LaHfAu2Ga2 (P-6m2) / DFT-r2SCAN / D(E_F): 0.47 per eV per atom
Fe₂Co₂Pt₃ (Cmmm) / DFT-r2SCAN / D(E_F): 0.47 per eV per atom
Ni₆SbTe₂ (I4mm) / DFT-r2SCAN / D(E_F): 0.62 per eV per atom
Y₄PS₃ (I4/mmm) / DFT-r2SCAN / D(E_F): 0.37 per eV per atom
HfRh2Ag (P4/mmm) / DFT-r2SCAN / D(E_F): 0.85 per eV per atom
MnSi₃P₃ (P2₁) / DFT-r2SCAN / D(E_F): 0.21 per eV per atom
W₂MoMnB₄ (Pmm2) / DFT-r2SCAN / D(E_F): 0.30 per eV per atom
Li2YbNb2O7 (Imm2) / DFT-r2SCAN / D(E_F): 0.45 per eV per atom
Sr₂MgCu₄Ge₃ (P-4m2) / DFT-r2SCAN / D(E_F): 0.40 per eV per atom
Y₂NiPt₃Al₂ (P3m1) / DFT-r2SCAN / D(E_F): 0.52 per eV per atom
Ca₃Pd₂Ag₇ (R-3m) / DFT-r2SCAN / D(E_F): 0.42 per eV per atom
TiNbPt2 (P4/mmm) / DFT-r2SCAN / D(E_F): 0.63 per eV per atom
Sc3NiPt2 (P4/mmm) / DFT-r2SCAN / D(E_F): 0.58 per eV per atom
Ca₂LaAg₂ (P4/mbm) / DFT-r2SCAN / D(E_F): 0.65 per eV per atom
Sr2RhIrAl4 (Amm2) / DFT-r2SCAN / D(E_F): 0.45 per eV per atom
Ag₄Zn₅Ga₂ (P2/m) / DFT-r2SCAN / D(E_F): 0.22 per eV per atom